Relaxed structures from a DFT study of Ge on Zn's site in MgZnO2 (Pmc21)

They can include metastable forms and reference structures, such as a clean host or a free molecule. Learned potentials proposed many of the starting structures, and made any amorphous part.

A periodic cell (GeMg16O32Zn15, charge +2), relaxed in r2SCAN with forces of up to 0.47 eV/Å left:
64
Lattice="-6.5291 5.614 5.1527 -6.5291 5.614 -5.1527 -6.5291 -5.614 5.1527" pbc="T T T"
Mg -6.523 4.619 -2.587
O -8.157 3.76 -1.993
O -4.898 3.756 -1.984
O -9.776 6.514 -1.965
Mg -9.767 0.937 -0.028
Mg -6.525 0.968 0
Mg -3.271 0.966 0
Zn -8.161 3.747 -0.008
Zn -4.899 3.738 0.005
Zn -11.427 3.835 -0.041
Mg -13.057 6.567 0.012
Mg -9.798 6.566 0.012
Zn -11.427 9.353 -0.008
O -8.178 1.861 0.596
O -4.898 1.864 0.604
O -13.053 4.679 0.618
O -9.801 4.677 0.618
O -6.536 4.702 0.587
O -11.427 7.477 0.587
O -13.052 10.326 0.612
O -11.428 1.852 0.781
Zn -14.781 1.92 2.55
Zn -8.078 1.918 2.549
Mg -9.803 -0.994 2.566
Mg -6.536 -0.962 2.561
Mg -3.259 -0.963 2.561
Ge -11.432 1.858 2.572
Zn -4.898 1.863 2.586
Mg -13.089 4.672 2.577
Mg -9.764 4.674 2.576
Mg -6.523 4.658 2.568
Zn -14.68 7.482 2.576
Zn -11.427 7.484 2.572
O -12.892 1.005 3.133
O -9.968 1.008 3.132
O -11.426 3.559 3.092
O -8.168 -1.852 3.16
O -4.898 -1.879 3.161
O -6.55 0.901 3.187
O -4.898 3.746 3.161
O -14.689 3.751 3.171
O -8.165 3.75 3.17
O -16.334 6.541 3.171
O -13.05 6.521 3.182
O -9.804 6.522 3.183
Mg -6.561 -4.677 5.127
Zn -8.164 -1.865 5.144
Mg -13.067 0.956 5.202
Mg -9.788 0.956 5.203
Zn -14.706 3.745 5.163
Zn -8.148 3.745 5.162
Zn -11.428 3.754 5.246
O -8.149 -3.751 5.749
O -9.791 -0.912 5.739
O -14.692 1.861 5.733
O -11.428 1.865 5.704
O -8.164 1.862 5.732
O -13.054 4.694 5.729
O -9.8 4.692 5.729
O -16.331 4.712 5.765
Mg -9.803 -0.957 7.72
Zn -14.703 1.87 7.729
Zn -11.428 1.86 7.708
O -13.049 0.928 8.326

A periodic cell (GeMg16O32Zn15), relaxed in r2SCAN with forces of up to 0.25 eV/Å left:
64
Lattice="-6.5291 5.614 5.1527 -6.5291 5.614 -5.1527 -6.5291 -5.614 5.1527" pbc="T T T"
Mg -6.52 4.697 -2.547
O -8.152 3.774 -1.992
O -4.898 3.758 -2.009
O -9.758 6.548 -1.989
O -11.426 1.878 -0.253
Mg -9.767 0.93 -0.156
Zn -11.429 3.791 -0.11
Mg -6.533 0.979 0.002
Mg -3.264 0.978 0.003
Zn -8.209 3.732 0
Zn -4.9 3.738 -0.022
Mg -9.801 6.563 -0.016
Zn -11.427 9.384 0.016
O -8.199 1.844 0.593
O -4.898 1.866 0.603
O -6.547 4.645 0.572
O -13.034 4.7 0.63
O -9.823 4.699 0.63
O -11.427 7.485 0.561
O -13.058 10.348 0.623
Mg -6.562 -0.924 2.528
Mg -3.235 -0.925 2.528
Ge -11.428 1.842 2.52
Mg -6.548 4.583 2.534
Zn -11.428 7.492 2.549
Mg -9.805 -0.918 2.606
Zn -14.64 1.854 2.587
Zn -8.217 1.855 2.587
Zn -4.898 1.854 2.59
Mg -13.043 4.653 2.608
Mg -9.813 4.652 2.609
Zn -14.627 7.507 2.553
O -4.899 -1.724 3.041
O -16.196 6.454 3.02
O -8.173 -1.841 3.162
O -6.568 0.935 3.163
O -14.669 3.725 3.155
O -8.187 3.725 3.155
O -4.898 3.743 3.174
O -13.023 6.529 3.188
O -9.832 6.528 3.189
O -12.97 0.966 3.337
O -9.885 0.965 3.336
O -11.428 3.634 3.263
Mg -6.557 -4.683 4.996
Mg -6.524 0.95 5.135
Zn -14.71 3.753 5.141
Zn -8.144 3.754 5.142
Zn -8.12 -1.882 5.154
Mg -13.054 0.96 5.345
Mg -9.801 0.96 5.344
Zn -11.428 3.722 5.298
O -8.127 -3.771 5.745
O -9.782 -0.969 5.725
O -14.731 1.884 5.726
O -8.123 1.884 5.724
O -13.085 4.717 5.716
O -9.77 4.716 5.716
O -16.324 4.733 5.775
O -11.427 1.869 5.889
Mg -9.778 -1.029 7.686
Zn -14.756 1.891 7.709
Zn -11.427 1.872 7.933
O -13.187 0.838 8.173

A periodic cell (GeMg16O32Zn15, charge +1, atomic moments summing to 0.6 μB), relaxed in r2SCAN with forces of up to 0.11 eV/Å left:
64
Lattice="-6.5291 5.614 5.1527 -6.5291 5.614 -5.1527 -6.5291 -5.614 5.1527" pbc="T T T"
Mg -6.525 4.623 -2.595
O -4.898 3.749 -1.994
O -8.159 3.756 -2.004
O -9.781 6.521 -1.982
Mg -9.769 0.94 -0.035
Mg -6.524 0.965 -0.014
Mg -3.272 0.964 -0.013
Zn -4.899 3.743 -0.002
Zn -11.428 3.813 -0.048
Zn -8.166 3.751 -0.017
Mg -9.798 6.572 -0.009
Zn -11.427 9.359 -0.014
O -8.17 1.863 0.576
O -4.898 1.865 0.588
O -13.054 4.694 0.601
O -9.802 4.692 0.601
O -6.536 4.7 0.584
O -11.427 7.48 0.575
O -13.057 10.322 0.599
O -11.428 1.857 0.716
Zn -14.748 1.902 2.544
Zn -8.106 1.903 2.543
Mg -9.801 -0.99 2.557
Mg -6.538 -0.958 2.554
Mg -3.259 -0.958 2.555
Ge -11.428 1.856 2.566
Zn -4.898 1.863 2.573
Mg -13.087 4.67 2.561
Mg -9.768 4.67 2.562
Mg -6.523 4.655 2.56
Zn -14.685 7.481 2.567
Zn -11.427 7.477 2.561
O -8.167 -1.857 3.149
O -4.898 -1.87 3.143
O -12.947 0.977 3.141
O -9.908 0.979 3.141
O -11.427 3.612 3.101
O -6.544 0.908 3.169
O -4.898 3.746 3.153
O -14.694 3.753 3.155
O -8.161 3.753 3.156
O -16.331 6.533 3.162
O -13.053 6.521 3.17
O -9.802 6.521 3.17
Mg -6.559 -4.675 5.119
Zn -8.161 -1.863 5.136
Mg -6.528 0.958 5.143
Zn -14.698 3.746 5.147
Zn -8.156 3.746 5.147
Mg -13.069 0.955 5.19
Mg -9.788 0.955 5.19
Zn -11.427 3.752 5.215
O -8.156 -3.751 5.729
O -9.791 -0.914 5.736
O -14.695 1.864 5.725
O -11.428 1.863 5.708
O -8.16 1.863 5.725
O -13.056 4.699 5.727
O -9.798 4.698 5.728
O -16.327 4.709 5.751
Mg -9.803 -0.959 7.712
Zn -14.699 1.868 7.72
Zn -11.428 1.863 7.707
O -13.054 0.92 8.316

A periodic cell (GeMg16O32Zn15), relaxed in r2SCAN with forces of up to 0.17 eV/Å left:
64
Lattice="-6.5291 5.614 5.1527 -6.5291 5.614 -5.1527 -6.5291 -5.614 5.1527" pbc="T T T"
Mg -6.601 4.579 -2.574
Mg -9.793 4.655 -2.566
O -8.217 3.642 -2.003
O -4.91 3.759 -1.995
O -9.9 6.526 -1.984
Mg -13.049 0.971 0.023
Mg -9.755 0.95 -0.029
Mg -6.519 0.952 -0.021
Mg -3.268 0.955 0.022
Zn -11.396 3.796 -0.031
Zn -8.141 3.757 -0.026
Zn -4.907 3.754 -0.003
Mg -9.794 6.595 -0.023
Zn -11.42 9.364 0.015
O -11.365 1.904 0.592
O -8.142 1.864 0.566
O -4.904 1.869 0.571
O -13.042 4.696 0.599
O -9.768 4.724 0.586
O -11.434 7.482 0.595
O -13.06 10.318 0.605
O -6.524 4.659 0.677
Zn -8.112 1.909 2.542
Mg -6.535 -0.951 2.559
Mg -9.802 -0.947 2.574
Ge -11.5 1.819 2.603
Zn -14.776 1.853 2.586
Zn -4.943 1.886 2.557
Mg -13.05 4.639 2.566
Mg -9.739 4.7 2.551
Mg -6.514 4.668 2.63
Zn -14.701 7.406 2.559
Zn -11.423 7.48 2.579
O -4.909 -1.871 3.145
O -9.761 0.979 3.146
O -11.357 3.742 3.121
O -8.168 -1.833 3.173
O -6.544 0.912 3.175
O -14.69 3.748 3.159
O -8.15 3.766 3.177
O -4.892 3.751 3.184
O -16.347 6.496 3.163
O -13.047 6.501 3.166
O -9.8 6.539 3.208
O -13.503 0.668 3.365
Mg -6.526 0.955 5.143
Zn -8.155 -1.862 5.157
Mg -13.136 0.915 5.232
Mg -9.801 0.958 5.153
Zn -14.693 3.744 5.152
Zn -11.418 3.739 5.159
Zn -8.166 3.743 5.16
O -8.162 -3.743 5.743
O -9.795 -0.912 5.741
O -11.457 1.846 5.718
O -8.166 1.851 5.723
O -13.047 4.692 5.734
O -14.731 1.895 5.809
O -16.319 4.711 5.761
O -9.797 4.69 5.761
Mg -9.799 -0.98 7.714
Zn -11.429 1.864 7.718
Zn -14.707 1.89 7.78
O -13.059 0.935 8.359

A periodic cell (GeMg16O32Zn15), relaxed in r2SCAN with forces of up to 0.13 eV/Å left:
64
Lattice="-6.5291 5.614 5.1527 -6.5291 5.614 -5.1527 -6.5291 -5.614 5.1527" pbc="T T T"
Mg -6.559 4.625 -2.58
O -8.185 3.73 -1.989
O -4.899 3.761 -1.997
O -9.829 6.526 -1.975
Mg -9.778 0.954 -0.02
Mg -6.525 0.96 -0.003
Mg -3.271 0.96 -0.002
Zn -11.428 3.781 -0.028
Zn -8.164 3.753 -0.005
Zn -4.899 3.753 -0.006
Mg -9.799 6.581 -0.009
Zn -11.427 9.364 0.007
O -11.427 1.882 0.557
O -8.158 1.867 0.577
O -4.898 1.87 0.578
O -13.06 4.71 0.598
O -9.795 4.709 0.597
O -6.53 4.684 0.621
O -11.427 7.483 0.593
O -13.062 10.318 0.602
Mg -9.768 -0.987 2.572
Mg -6.531 -0.952 2.57
Mg -3.266 -0.952 2.569
Ge -11.43 1.818 2.619
Zn -14.757 1.884 2.565
Zn -8.1 1.886 2.563
Zn -4.899 1.873 2.566
Mg -13.082 4.688 2.565
Mg -9.772 4.688 2.563
Mg -6.521 4.652 2.585
Zn -14.695 7.477 2.58
Zn -11.427 7.484 2.578
O -4.898 -1.864 3.143
O -11.426 3.796 3.147
O -8.142 -1.881 3.164
O -13.228 0.857 3.228
O -9.634 0.862 3.225
O -6.5 0.913 3.177
O -4.898 3.747 3.173
O -14.695 3.761 3.162
O -8.159 3.762 3.162
O -16.327 6.523 3.167
O -13.061 6.543 3.183
O -9.793 6.543 3.184
Mg -6.549 -4.661 5.134
Zn -8.161 -1.861 5.148
Mg -6.527 0.967 5.143
Mg -13.089 0.941 5.193
Mg -9.768 0.942 5.192
Zn -14.689 3.748 5.151
Zn -11.427 3.748 5.162
Zn -8.165 3.748 5.151
O -8.168 -3.746 5.731
O -11.428 1.853 5.722
O -13.058 4.7 5.75
O -9.796 4.7 5.749
O -9.795 -0.931 5.772
O -14.708 1.874 5.753
O -8.149 1.874 5.751
O -16.321 4.704 5.754
Mg -9.804 -0.963 7.736
Zn -14.689 1.864 7.734
Zn -11.427 1.867 7.723
O -13.056 0.911 8.321

A periodic cell (GeMg40O80Zn39, charge +2), relaxed in r2SCAN with forces of up to 0.12 eV/Å left:
160
Lattice="13.0582 0 0 6.5291 5.614 -10.3053 6.5291 11.228 5.1527" pbc="T T T"
Mg 6.533 4.613 -7.726
Mg 9.787 4.61 -7.726
Mg 13.062 4.645 -7.733
Mg 16.316 4.648 -7.733
Ge 8.164 7.48 -7.712
Zn 11.524 7.535 -7.744
Zn 14.686 7.483 -7.716
Zn 17.852 7.537 -7.746
Mg 9.83 10.294 -7.716
Mg 13.069 10.29 -7.716
Mg 16.309 10.29 -7.715
Mg 19.549 10.296 -7.716
O 21.217 9.194 -7.198
O 13.042 6.518 -7.107
O 16.334 6.52 -7.108
O 6.695 6.616 -7.149
O 9.628 6.612 -7.146
O 11.424 9.365 -7.127
O 14.688 9.358 -7.132
O 17.955 9.366 -7.128
O 19.596 12.136 -7.11
O 22.837 12.134 -7.11
O 13.054 12.153 -7.118
O 16.318 12.154 -7.119
Zn 14.69 3.743 -5.161
Zn 14.686 14.973 -5.163
Zn 17.95 14.98 -5.152
Zn 24.481 14.98 -5.152
Zn 4.88 3.73 -5.133
Zn 8.159 3.722 -5.12
Zn 11.437 3.73 -5.13
Mg 6.52 6.566 -5.074
Mg 9.8 6.567 -5.072
Mg 13.068 6.56 -5.129
Mg 16.309 6.562 -5.129
Zn 11.452 9.366 -5.127
Zn 14.688 9.365 -5.137
Zn 17.93 9.367 -5.128
Mg 13.066 12.197 -5.144
Mg 16.314 12.197 -5.144
Mg 19.58 12.211 -5.136
Mg 22.859 12.211 -5.136
Zn 21.216 14.982 -5.144
Zn 8.162 9.37 -5.006
O 6.523 4.695 -4.556
O 9.795 4.696 -4.556
O 8.159 7.475 -4.583
O 11.43 7.476 -4.577
O 14.688 7.483 -4.557
O 17.949 7.476 -4.579
O 9.795 10.316 -4.57
O 19.586 10.315 -4.571
O 11.438 13.106 -4.553
O 17.943 13.106 -4.553
O 21.22 13.098 -4.56
O 13.063 4.688 -4.54
O 16.316 4.69 -4.54
O 13.061 10.323 -4.537
O 16.319 10.322 -4.539
O 14.69 13.11 -4.546
O 13.066 15.945 -4.524
O 16.309 15.945 -4.525
O 19.576 15.935 -4.546
O 22.857 15.936 -4.546
Zn 4.899 1.864 -2.575
Zn 8.164 1.862 -2.559
Zn 11.431 1.862 -2.575
Zn 14.692 1.854 -2.617
Mg 6.523 4.642 -2.573
Mg 9.796 4.643 -2.572
Mg 13.061 4.646 -2.576
Mg 16.318 4.648 -2.575
Zn 11.441 7.483 -2.565
Zn 14.686 7.488 -2.564
Zn 17.935 7.483 -2.568
Mg 9.808 10.281 -2.573
Mg 13.065 10.28 -2.56
Mg 16.316 10.279 -2.561
Mg 19.574 10.281 -2.573
Zn 11.438 13.105 -2.564
Zn 14.696 13.094 -2.558
Zn 17.955 13.105 -2.563
Zn 21.226 13.097 -2.571
Zn 8.159 7.476 -2.542
O 4.888 3.745 -1.976
O 11.433 3.745 -1.979
O 14.69 3.721 -1.957
O 8.16 3.752 -1.984
O 6.52 6.524 -1.994
O 9.797 6.524 -1.992
O 13.06 6.513 -1.964
O 16.315 6.515 -1.965
O 8.162 9.371 -2.026
O 11.43 9.362 -1.996
O 14.69 9.363 -1.978
O 17.951 9.362 -1.996
O 9.803 12.151 -1.981
O 13.062 12.155 -1.96
O 16.328 12.154 -1.96
O 19.587 12.151 -1.982
O 11.428 15.006 -1.972
O 14.689 14.993 -1.962
O 17.951 15.005 -1.969
O 21.219 14.98 -1.987
Mg 3.298 0.937 -0.014
Mg 13.024 0.936 -0.015
Mg 6.537 0.958 0
Mg 9.786 0.958 0
Zn 4.91 3.754 0
Zn 8.165 3.755 0.005
Zn 11.413 3.754 -0.004
Zn 14.691 3.84 -0.022
Mg 6.529 6.569 -0.009
Mg 9.793 6.57 -0.007
Mg 13.054 6.576 0.008
Mg 16.326 6.577 0.007
Zn 8.166 9.36 -0.017
Zn 11.433 9.351 0.003
Zn 14.695 9.351 0.013
Zn 17.955 9.351 0.003
Mg 9.8 12.177 -0.011
Mg 13.062 12.173 0.013
Mg 16.325 12.173 0.014
Mg 19.587 12.176 -0.012
O 4.886 1.862 0.612
O 8.162 1.871 0.606
O 11.438 1.863 0.611
O 3.26 4.685 0.631
O 6.526 4.698 0.616
O 9.8 4.699 0.617
O 13.062 4.683 0.631
O 8.161 7.476 0.574
O 11.422 7.466 0.595
O 14.69 7.46 0.6
O 17.959 7.466 0.595
O 9.795 10.305 0.59
O 13.059 10.3 0.61
O 16.328 10.3 0.61
O 19.592 10.304 0.589
O 11.426 13.081 0.596
O 14.693 13.079 0.606
O 17.962 13.08 0.596
O 21.222 13.084 0.569
O 1.631 1.844 0.792
Zn 4.895 7.489 2.585
Zn 8.155 7.489 2.568
Zn 11.42 7.49 2.584
Zn 14.687 7.499 2.585
Mg 6.531 10.27 2.561
Mg 9.791 10.271 2.561
Mg 13.058 10.272 2.581
Mg 16.323 10.272 2.582
O 8.161 9.373 3.163
O 11.419 9.372 3.169
O 14.69 9.371 3.173
O 17.96 9.371 3.169
O 9.778 12.148 3.197
O 13.052 12.147 3.189
O 16.333 12.147 3.189
O 19.607 12.147 3.196

A periodic cell (GeMg40O80Zn39), relaxed in r2SCAN:
160
Lattice="13.0582 0 0 6.5291 5.614 -10.3053 6.5291 11.228 5.1527" pbc="T T T"
Ge 8.162 7.469 -7.82
Mg 6.544 4.685 -7.719
Mg 9.779 4.684 -7.72
Mg 13.06 4.657 -7.696
Mg 16.32 4.659 -7.695
Zn 11.407 7.485 -7.714
Zn 14.686 7.477 -7.703
Zn 17.978 7.485 -7.711
Mg 9.775 10.249 -7.688
Mg 19.602 10.25 -7.687
Mg 13.047 10.256 -7.698
Mg 16.331 10.254 -7.696
O 13.032 6.543 -7.118
O 16.346 6.546 -7.119
O 11.408 9.355 -7.107
O 14.688 9.36 -7.122
O 17.971 9.355 -7.105
O 13.053 12.129 -7.103
O 16.331 12.128 -7.101
O 19.612 12.111 -7.079
O 22.827 12.11 -7.078
O 6.619 6.58 -7.003
O 9.705 6.58 -7.005
O 21.219 9.244 -7.019
Zn 4.917 3.758 -5.157
Zn 11.401 3.755 -5.155
Zn 14.69 14.995 -5.155
Zn 8.158 3.741 -5.118
Zn 14.689 3.731 -5.085
Mg 13.051 6.588 -5.146
Mg 16.327 6.591 -5.147
Zn 11.417 9.366 -5.113
Zn 14.687 9.363 -5.133
Zn 17.96 9.366 -5.11
Mg 13.059 12.193 -5.128
Mg 16.324 12.192 -5.126
Mg 19.594 12.19 -5.105
Mg 22.849 12.191 -5.104
Zn 17.955 14.973 -5.123
Zn 21.224 14.971 -5.117
Zn 24.49 14.973 -5.123
Mg 6.537 6.576 -5.021
Mg 9.785 6.574 -5.023
Zn 8.163 9.361 -4.997
O 13.028 4.717 -4.581
O 16.349 4.719 -4.582
O 14.688 7.479 -4.553
O 14.692 13.111 -4.557
O 6.537 4.695 -4.496
O 9.782 4.694 -4.497
O 8.161 7.479 -4.461
O 11.428 7.487 -4.525
O 17.95 7.487 -4.524
O 9.801 10.325 -4.486
O 13.058 10.317 -4.535
O 16.318 10.316 -4.535
O 19.581 10.323 -4.487
O 11.429 13.092 -4.533
O 17.956 13.092 -4.533
O 21.221 13.093 -4.509
O 19.588 15.924 -4.519
O 22.856 15.924 -4.519
O 13.063 15.957 -4.537
O 16.32 15.954 -4.539
Zn 4.94 1.884 -2.605
Zn 8.16 1.865 -2.551
Zn 11.38 1.881 -2.601
Mg 13.028 4.688 -2.615
Mg 16.348 4.69 -2.616
Zn 14.686 7.479 -2.557
Mg 13.065 10.277 -2.564
Mg 16.314 10.275 -2.563
Zn 14.694 13.116 -2.564
Mg 6.529 4.645 -2.525
Mg 9.79 4.644 -2.526
Zn 8.162 7.477 -2.477
Zn 11.429 7.495 -2.531
Zn 17.951 7.495 -2.53
Mg 9.803 10.299 -2.503
Mg 19.577 10.298 -2.504
Zn 11.426 13.105 -2.537
Zn 17.96 13.103 -2.537
Zn 21.222 13.105 -2.508
Zn 14.691 1.866 -2.406
O 14.689 3.876 -2.115
O 4.886 3.753 -1.963
O 11.431 3.751 -1.962
O 8.161 9.375 -1.974
O 11.439 9.375 -1.966
O 14.689 9.365 -1.97
O 17.941 9.375 -1.966
O 13.071 12.149 -1.967
O 16.314 12.148 -1.967
O 11.449 15.009 -1.992
O 14.69 15.001 -1.964
O 17.931 15.007 -1.992
O 8.159 3.745 -1.944
O 6.517 6.522 -1.933
O 9.805 6.521 -1.933
O 13.05 6.542 -1.947
O 16.326 6.543 -1.949
O 9.8 12.168 -1.902
O 19.584 12.167 -1.901
O 21.22 14.994 -1.945
O 1.633 1.87 -0.259
Mg 3.295 0.933 -0.153
Mg 13.027 0.935 -0.152
Zn 14.687 3.782 -0.117
Mg 6.524 0.954 0.029
Mg 9.798 0.955 0.031
Zn 4.86 3.732 0.024
Zn 8.158 3.735 0.044
Zn 11.452 3.733 0.025
Mg 6.516 6.551 0.043
Mg 9.807 6.551 0.042
Mg 13.068 6.552 0.024
Mg 16.312 6.553 0.022
Zn 8.161 9.336 0.013
Zn 11.455 9.343 0.021
Zn 17.927 9.342 0.022
Zn 14.691 9.352 0.021
Mg 13.071 12.177 0.003
Mg 16.311 12.176 0.004
Mg 9.792 12.19 0.096
Mg 19.59 12.189 0.097
O 4.866 1.841 0.613
O 11.456 1.842 0.615
O 8.16 1.851 0.621
O 3.232 4.684 0.65
O 6.508 4.673 0.634
O 9.807 4.674 0.636
O 8.162 7.447 0.608
O 11.441 7.458 0.621
O 14.69 7.471 0.618
O 17.94 7.457 0.62
O 9.803 10.27 0.574
O 13.067 10.312 0.633
O 16.315 10.311 0.633
O 19.579 10.269 0.575
O 11.46 13.11 0.564
O 14.691 13.088 0.608
O 17.922 13.108 0.566
O 13.084 4.683 0.65
O 21.22 13.096 0.674
Mg 6.509 10.201 2.539
Mg 9.814 10.203 2.538
Zn 4.873 7.446 2.611
Zn 11.449 7.45 2.613
Zn 8.166 7.456 2.603
Zn 14.691 7.486 2.606
Mg 13.057 10.273 2.609
Mg 16.325 10.271 2.609
O 9.91 12.063 3.031
O 19.47 12.062 3.033
O 8.162 9.347 3.161
O 11.442 9.327 3.189
O 17.94 9.324 3.189
O 14.691 9.361 3.196
O 13.072 12.144 3.213
O 16.306 12.142 3.214

A periodic cell (GeMg16O32Zn15, charge +2), relaxed in HSE06:
64
Lattice="-6.5291 5.614 5.1527 -6.5291 5.614 -5.1527 -6.5291 -5.614 5.1527" pbc="T T T"
Mg -6.515 4.619 -2.587
O -8.152 3.766 -1.994
O -4.898 3.753 -1.975
O -9.774 6.515 -1.967
Mg -9.76 0.932 -0.021
Mg -6.523 0.963 -0.003
Mg -3.275 0.963 -0.003
Zn -8.159 3.748 -0.012
Zn -4.899 3.734 0.015
Zn -11.428 3.835 -0.039
Mg -13.059 6.566 0.012
Mg -9.797 6.567 0.012
Zn -11.428 9.347 -0.011
O -8.172 1.862 0.594
O -4.899 1.859 0.607
O -13.054 4.676 0.614
O -9.801 4.676 0.614
O -6.536 4.705 0.587
O -11.428 7.473 0.586
O -13.051 10.321 0.612
O -11.426 1.846 0.786
Zn -14.786 1.923 2.543
Zn -8.069 1.923 2.543
Mg -9.811 -0.994 2.566
Mg -6.539 -0.962 2.562
Mg -3.258 -0.962 2.562
Ge -11.429 1.859 2.566
Zn -4.899 1.861 2.588
Mg -13.096 4.671 2.572
Mg -9.758 4.673 2.572
Mg -6.52 4.665 2.571
Zn -14.68 7.487 2.575
Zn -11.428 7.487 2.569
O -12.881 1.012 3.129
O -9.974 1.015 3.127
O -11.426 3.552 3.086
O -4.898 -1.877 3.164
O -8.175 -1.848 3.158
O -6.552 0.901 3.186
O -4.899 3.745 3.16
O -14.695 3.751 3.17
O -8.161 3.751 3.17
O -16.332 6.547 3.179
O -13.05 6.519 3.177
O -9.805 6.52 3.177
Mg -6.566 -4.681 5.133
Zn -8.167 -1.866 5.141
Mg -13.063 0.958 5.204
Mg -9.792 0.958 5.203
Zn -14.709 3.745 5.162
Zn -8.146 3.745 5.162
Zn -11.428 3.75 5.253
O -8.154 -3.752 5.747
O -9.79 -0.909 5.74
O -14.69 1.862 5.733
O -11.427 1.866 5.716
O -8.166 1.861 5.732
O -13.055 4.689 5.728
O -9.801 4.689 5.728
O -16.334 4.708 5.764
Mg -9.806 -0.949 7.723
Zn -14.704 1.873 7.728
Zn -11.428 1.861 7.714
O -13.052 0.933 8.333

A periodic cell (GeMg16O32Zn15), relaxed in HSE06 with forces of up to 0.13 eV/Å left:
64
Lattice="-6.5291 5.614 5.1527 -6.5291 5.614 -5.1527 -6.5291 -5.614 5.1527" pbc="T T T"
Mg -6.516 4.697 -2.545
O -8.147 3.774 -1.991
O -4.899 3.759 -2.004
O -9.754 6.55 -1.987
O -11.427 1.877 -0.29
Mg -9.772 0.937 -0.155
Zn -11.427 3.784 -0.12
Mg -6.536 0.971 0.003
Mg -3.261 0.972 0.002
Zn -8.202 3.736 -0.001
Zn -4.898 3.726 -0.018
Mg -9.805 6.563 -0.012
Zn -11.428 9.389 0.015
O -8.198 1.847 0.593
O -4.899 1.854 0.605
O -6.541 4.643 0.577
O -13.032 4.696 0.627
O -9.822 4.696 0.626
O -11.428 7.491 0.563
O -13.055 10.352 0.625
Mg -6.567 -0.922 2.528
Mg -3.23 -0.922 2.528
Ge -11.428 1.837 2.523
Mg -6.547 4.588 2.539
Zn -11.427 7.497 2.549
Mg -9.81 -0.916 2.608
Zn -4.899 1.85 2.591
Zn -14.643 1.861 2.584
Zn -8.212 1.861 2.584
Mg -13.045 4.647 2.606
Mg -9.81 4.647 2.606
Zn -14.62 7.503 2.555
O -4.898 -1.707 3.029
O -16.19 6.454 3.017
O -8.179 -1.839 3.161
O -6.572 0.935 3.166
O -14.669 3.725 3.159
O -8.185 3.725 3.159
O -4.899 3.738 3.174
O -13.016 6.522 3.186
O -9.838 6.522 3.186
O -12.954 0.977 3.338
O -9.901 0.977 3.338
O -11.427 3.608 3.258
Mg -6.554 -4.677 4.998
Mg -6.522 0.949 5.141
Zn -14.721 3.755 5.145
Zn -8.135 3.755 5.145
Zn -8.123 -1.877 5.152
Zn -11.427 3.721 5.299
Mg -13.054 0.96 5.353
Mg -9.802 0.96 5.353
O -8.128 -3.767 5.746
O -9.785 -0.97 5.729
O -14.735 1.883 5.727
O -8.121 1.883 5.727
O -13.088 4.71 5.715
O -9.767 4.711 5.715
O -16.33 4.739 5.777
O -11.427 1.87 5.889
Mg -9.779 -1.027 7.692
Zn -14.764 1.889 7.707
Zn -11.427 1.883 7.932
O -13.194 0.841 8.17

A periodic cell (GeMg16O32Zn15, charge +1, net moment 1 μB), relaxed in HSE06:
64
Lattice="-6.5291 5.614 5.1527 -6.5291 5.614 -5.1527 -6.5291 -5.614 5.1527" pbc="T T T"
Mg -6.52 4.62 -2.598
O -8.155 3.762 -2.005
O -4.899 3.75 -1.991
O -9.779 6.518 -1.98
Mg -9.761 0.934 -0.033
Mg -6.523 0.962 -0.013
Mg -3.274 0.962 -0.013
Zn -4.899 3.739 0
Zn -11.427 3.82 -0.043
Zn -8.162 3.75 -0.02
Mg -9.798 6.57 -0.004
Zn -11.427 9.354 -0.022
O -8.17 1.863 0.579
O -4.899 1.864 0.589
O -13.054 4.687 0.602
O -9.801 4.687 0.602
O -6.535 4.703 0.579
O -11.428 7.479 0.574
O -13.053 10.322 0.6
O -11.427 1.847 0.756
Zn -14.763 1.907 2.541
Zn -8.092 1.908 2.541
Mg -9.806 -0.994 2.555
Mg -6.537 -0.96 2.554
Mg -3.26 -0.959 2.554
Ge -11.428 1.859 2.56
Zn -4.899 1.859 2.573
Mg -13.096 4.673 2.56
Mg -9.759 4.673 2.56
Mg -6.521 4.661 2.56
Zn -14.682 7.485 2.565
Zn -11.428 7.482 2.558
O -8.171 -1.852 3.148
O -12.904 1 3.126
O -9.952 1 3.126
O -11.427 3.574 3.084
O -4.898 3.745 3.148
O -4.899 -1.873 3.153
O -6.547 0.904 3.173
O -14.696 3.751 3.157
O -8.159 3.752 3.157
O -16.33 6.54 3.166
O -13.05 6.52 3.168
O -9.805 6.52 3.168
Mg -6.565 -4.68 5.12
Zn -8.163 -1.864 5.133
Mg -6.528 0.956 5.149
Zn -14.704 3.747 5.148
Zn -8.151 3.747 5.148
Mg -13.065 0.957 5.194
Mg -9.79 0.957 5.194
Zn -11.427 3.751 5.225
O -8.156 -3.751 5.732
O -9.791 -0.911 5.731
O -14.692 1.864 5.723
O -11.428 1.865 5.711
O -8.163 1.863 5.723
O -13.055 4.694 5.723
O -9.8 4.694 5.723
O -16.331 4.708 5.753
Mg -9.805 -0.953 7.712
Zn -14.702 1.871 7.718
Zn -11.428 1.863 7.708
O -13.054 0.926 8.319
